Computed values

Task: estimate the r²SCAN result for interstitial lithium paired with a substitutional phosphorus impurity at the nitrogen site in wurtzite GaN (energetically preferred configuration in each charge state) (remark: not checked against measurements).
Answer: V_rel (q = +1, EF = VBM) 19.3 Å^3, relaxation volume of the defect with charge +1, electron chemical potential at the CBM 25.0 Å^3, dE_f/dε_∥ ((001) biaxial strain, tension positive, charge state +1, EF = E_VBM) -382 meV/%, minimum ∂E_form/∂ε over orientations, uniaxial tension along [100] with lateral relaxation, charge state +1, Fermi level at Ev -131 meV/% and maximum strain derivative of the defect formation energy over orientations, uniaxial tension along [100], charge state +1, Fermi level at the VBM -125 meV/%

Q: What does r²SCAN give for Ar migration by the interstitial mechanism in TiSi2 (space group Fddd) (at rest Ar takes a site of Si and pushes that atom out, with a the shortest axis and c the longest, at the highest saddle for diffusion within the (010) plane, Ar next to 4 Ti and 6 Si, host Si displaced off the lattice sites) (remark: rough, from a coarse k-mesh)?
A: The defect relaxation volume is 31.0 Å^3.

Q: What does DD-r2SCAN give for O on N's site next to Sc on Al's site in wurtzite AlN (space group P63mc) (in its lowest form at each charge) (remark: not checked against measurements)?
A: The V_rel (q = +1, EF = VBM) is 5.5 Å^3, the relaxation volume of the defect with charge +1, electron chemical potential at the CBM is 12.5 Å^3, the dE_f/dε_∥ ((001) biaxial strain, tension positive, charge state +1, EF = E_VBM) is -75 meV/%, the minimum ∂E_form/∂ε over orientations, uniaxial tension along [100] with lateral relaxation, charge state +1, Fermi level at Ev is -37 meV/% and the maximum strain derivative of the defect formation energy over orientations, uniaxial tension along [100], charge state +1, Fermi level at the VBM is -6 meV/%.

Task: estimate the DD-r2SCAN result for a substitutional magnesium impurity at the zirconium site paired with a substitutional carbon impurity at the oxygen site in baddeleyite (ZrO2) (energetically preferred configuration in each charge state) (remark: not checked against measurements).
Answer: V_rel (q = 0) 2.7 Å^3

Q: What does r²SCAN give for an added Sn atom in CoSi2 (space group Fm-3m, No. 225) (on a Si site, having kicked out the Si atom)?
A: The relaxation volume in a 192-site supercell is 22.9 Å^3, the d_min(defect–Co) is 2.41 Å and the net atomic charge of the Sn defect atom from Bader analysis is 0.53 e.

Q: What does r²SCAN give for fluorine diffusing interstitially in Ti2AlN (space group P63/mmc, No. 194) (rate-limiting saddle for three-dimensional diffusion, F bonded to 1 Al and 3 Ti, with host N atoms pushed off their ideal sites) (remark: rough, from a coarse k-mesh)?
A: The defect relaxation volume is 13.9 Å^3.

Q: What does DD-r2SCAN give for interstitial sodium paired with gold on a lattice site in c-Si (energetically preferred configuration in each charge state) (remark: the spin is unsure)?
A: The V_rel (q = 0) is 16.0 Å^3, the lower bound over defect orientations of the formation energy change per unit tensile biaxial strain in the (001) plane, defect charge 0 is -288 meV/%, the biaxial strain coefficient of the defect formation energy ((001) plane, tensile positive), highest value over all orientations, charge state 0 is -44 meV/%, the strain derivative of the defect formation energy for uniaxial stress along [110] (tensile strain positive), charge state 0, minimum over defect orientations is -140 meV/% and the dE_f/dε for uniaxial stress ∥ [110] (ε > 0 in tension, q = 0, max. over orientations) is -20 meV/%.

Q: What does DD-r2SCAN give for N on O's site next to Sr on Hf's site in HfZrO4 (space group Pc) (an ordered alloy, in its lowest form at each charge) (remark: not checked against measurements)?
A: The V_rel (q = +1, EF = VBM) is 14.5 Å^3, the relaxation volume of the defect with charge +1, electron chemical potential at the CBM is 16.6 Å^3, the dE_f/dε_∥ ((001) biaxial strain, tension positive, charge state +1, EF = E_VBM) is -181 meV/% and the dE^f/dε under [100] uniaxial tension, charge state +1, EF = EV is -99 meV/%.

Q: What does r²SCAN give for interstitial lithium paired with a substitutional gallium impurity at the silicon site in alpha-quartz SiO2 (energetically preferred configuration in each charge state) (remark: not checked against measurements)?
A: The V_rel (q = 0) is 15.5 Å^3, the rate of change of formation energy with (001) in-plane biaxial tensile strain at charge 0 is -83 meV/%, the strain derivative of the defect formation energy for uniaxial stress along [100] (tensile strain positive), charge state 0, minimum over defect orientations is -47 meV/% and the dE_f/dε for uniaxial stress ∥ [100] (ε > 0 in tension, q = 0, max. over orientations) is -9 meV/%.

Task: estimate the r²SCAN result for He migration by the interstitial mechanism in TiAl3 (space group I4/mmm) (at the highest saddle for diffusion in three dimensions, He next to 2 Ti and 4 Al) (remark: rough, from a coarse k-mesh).
Answer: defect relaxation volume 7.2 Å^3

Q: What does r²SCAN give for boron diffusing interstitially in V (space group Im-3m, No. 229) (at the highest-energy saddle point for 3D diffusion, B coordinated by 8 V) (remark: run without spin, though r2SCAN would give the crystal moments; rough, from a coarse k-mesh)?
A: The defect relaxation volume is 9.0 Å^3.

Q: What does r²SCAN give for antisite nitrogen on the oxygen sublattice paired with a substitutional aluminum impurity at the silicon site in Si2N2O (space group Cmc21, No. 36) (energetically preferred configuration in each charge state) (remark: the pair may not be bound; not checked against measurements)?
A: The V_rel (q = -2, EF = VBM) is 12.9 Å^3, the relaxation volume of the defect with charge -2, electron chemical potential at the CBM is -8.4 Å^3, the dE_f/dε_∥ ((001) biaxial strain, tension positive, charge state -2, EF = E_VBM) is -223 meV/% and the dE^f/dε under [100] uniaxial tension, charge state -2, EF = EV is -148 meV/%.

Q: What does HSE06 give for a substitutional nitrogen impurity at the carbon site paired with a substitutional boron impurity at the silicon site in 4H-SiC (space group P63mc, No. 186) (energetically preferred configuration in each charge state) (remark: not checked against measurements)?
A: The V_rel (q = 0) is -7.1 Å^3, the rate of change of formation energy with (001) in-plane biaxial tensile strain at charge 0 is 299 meV/% and the formation energy change per unit tensile strain under [100] uniaxial stress, defect charge 0 is 118 meV/%.

Q: What does HSE06 give for a substitutional technetium impurity at the gallium site in zinc-blende GaAs (energetically preferred configuration in each charge state)?
A: The V_rel (q = 0) is -2.2 Å^3, the rate of change of formation energy with (001) in-plane biaxial tensile strain at charge 0 is 12 meV/% and the formation energy change per unit tensile strain under [110] uniaxial stress, defect charge 0 is 6 meV/%.

Q: What does HSEsol give for a substitutional silicon impurity at the germanium site paired with a substitutional gallium impurity at the germanium site in tetragonal GeO2 (energetically preferred configuration in each charge state) (remark: not checked against measurements)?
A: The V_rel (q = 0) is -0.9 Å^3.

Q: What does r²SCAN give for interstitial helium in CoSi (space group P213, No. 198) (ground-state configuration, He adjacent to 2 Co and 1 Si) (remark: rough, from a coarse k-mesh)?
A: The defect relaxation volume is 8.7 Å^3.

Q: What does HSE06 give for a substitutional silicon impurity at the hafnium site paired with a substitutional scandium impurity at the hafnium site in m-HfO2 (energetically preferred configuration in each charge state) (remark: not checked against measurements)?
A: The V_rel (q = -2, EF = VBM) is 4.7 Å^3 and the relaxation volume of the defect with charge -2, electron chemical potential at the CBM is 4.6 Å^3.

Q: What does DD-r2SCAN give for a substitutional copper impurity at the boron site in cubic BAs (energetically preferred configuration in each charge state) (remark: the spin is unsure; not checked against measurements)?
A: The V_rel (q = 0) is 11.2 Å^3, the lower bound over defect orientations of the formation energy change per unit tensile biaxial strain in the (001) plane, defect charge 0 is -196 meV/%, the biaxial strain coefficient of the defect formation energy ((001) plane, tensile positive), highest value over all orientations, charge state 0 is -136 meV/%, the strain derivative of the defect formation energy for uniaxial stress along [110] (tensile strain positive), charge state 0, minimum over defect orientations is -145 meV/% and the dE_f/dε for uniaxial stress ∥ [110] (ε > 0 in tension, q = 0, max. over orientations) is -49 meV/%.

Q: What does DD-r2SCAN give for the oxygen self-interstitial paired with a substitutional zirconium impurity at the gallium site in β-Ga2O3 (space group C2/m, No. 12) (energetically preferred configuration in each charge state) (remark: not checked against measurements)?
A: The V_rel (q = -1, EF = VBM) is 18.7 Å^3, the relaxation volume of the defect with charge -1, electron chemical potential at the CBM is 11.5 Å^3, the dE_f/dε_∥ ((001) biaxial strain, tension positive, charge state -1, EF = E_VBM) is -340 meV/% and the dE^f/dε under [100] uniaxial tension, charge state -1, EF = EV is -61 meV/%.

Q: What does r²SCAN give for interstitial hydrogen paired with a substitutional germanium impurity at the yttrium site in cubic Y2O3 (energetically preferred configuration in each charge state) (remark: the pair may not be bound; not checked against measurements)?
A: The V_rel (q = -2, EF = VBM) is 10.6 Å^3, the relaxation volume of the defect with charge -2, electron chemical potential at the CBM is 1.9 Å^3, the lower bound over defect orientations of the formation energy change per unit tensile biaxial strain in the (001) plane, charge -2, Fermi level at VBM is -119 meV/%, the biaxial strain coefficient of the defect formation energy ((001) plane, tensile positive), highest value over all orientations, charge state -2, Fermi energy at the valence-band edge is -80 meV/%, the minimum ∂E_form/∂ε over orientations, uniaxial tension along [110] with lateral relaxation, charge state -2, Fermi level at Ev is -76 meV/% and the maximum strain derivative of the defect formation energy over orientations, uniaxial tension along [110], charge state -2, Fermi level at the VBM is 12 meV/%.

Task: estimate the HSE06 result for a substitutional yttrium impurity at the lanthanum site paired with a substitutional silicon impurity at the lanthanum site in A-type La2O3 (energetically preferred configuration in each charge state) (remark: not checked against measurements).
Answer: V_rel (q = +1, EF = VBM) -6.3 Å^3, relaxation volume of the defect with charge +1, electron chemical potential at the CBM -5.5 Å^3, dE_f/dε_∥ ((001) biaxial strain, tension positive, charge state +1, EF = E_VBM) 362 meV/% and dE^f/dε under [100] uniaxial tension, charge state +1, EF = EV 61 meV/%

Q: What does DD-r2SCAN give for antisite gallium on the phosphorus sublattice in cubic GaP (energetically preferred configuration in each charge state) (remark: not checked against measurements)?
A: The V_rel (q = -2, EF = VBM) is 8.6 Å^3, the relaxation volume of the defect with charge -2, electron chemical potential at the CBM is 14.3 Å^3, the dE_f/dε_∥ ((001) biaxial strain, tension positive, charge state -2, EF = E_VBM) is -56 meV/% and the dE^f/dε under [110] uniaxial tension, charge state -2, EF = EV is -27 meV/%.

Task: estimate the r²SCAN result for N trapped at a vacancy of Si in NiSi2 (space group Fm-3m, No. 225) (N adjacent to 3 Si and 1 Ni) (remark: rough, from a coarse k-mesh).
Answer: defect relaxation volume 1.2 Å^3

Task: estimate the PBEsol result for interstitial zirconium in zinc-blende InP (in the lowest-energy configuration along its migration path) (remark: the same calculation in r2SCAN missed its lab check).
Answer: V_rel (q = +4, EF = VBM) 37.3 Å^3 and relaxation volume of the defect with charge +4, electron chemical potential at the CBM 88.7 Å^3